Simulation summary

When the (21-31) surface plane of CsMo6Te7 (R-3) is calculated with RPBE, the surface energy is 0.1 J m-2.
When the (311) surface plane of TiW2Re (F-43m) is calculated with r²SCAN, the surface energy is 3.7 J m-2.
We ran r²SCAN on the (101) surface of NaCaPt2Ge (C2) and found that its surface energy is 0.9 J m-2.
We ran r²SCAN on the (10-1) surface of Li2Sr2HfSe5 (C2/m) and found that its surface energy is 0.3 J m-2.
We ran r²SCAN on the (001) surface plane of U2CoAl4Ge2 (I4/mmm) and found that its surface energy is 1.1 J m-2.
When the (311) surface plane of cubic germanium monotelluride (Fm-3m) is calculated with r²SCAN (remark: perhaps lowered by a distortion), the surface energy is 0.2 J m-2.
When the (310) surface plane of Sc2Co5B4 (Pbam) is calculated with r²SCAN, the surface energy is 2.3 J m-2.
We ran r²SCAN on the (210) surface plane of NbCoSi (Pnma) (spin-unpolarized) and found that its surface energy is 2.7 J m-2.
We ran r²SCAN on the (010) surface plane of Mg2Mn3O7 (P-1) and found that its surface energy is 0.8 J m-2.
When the (10-2) surface plane of RbCuZrTe3 (P21/m) is calculated with r2SCAN+rVV10, the surface energy is 0.4 J m-2.
When the (010) surface of Ti4TaMo (C2/m) is calculated with r²SCAN, the surface energy is 2.1 J m-2.
We ran r²SCAN on the (111) surface plane of TiW3B4 (Pmm2) and found that its surface energy is 2.8 J m-2.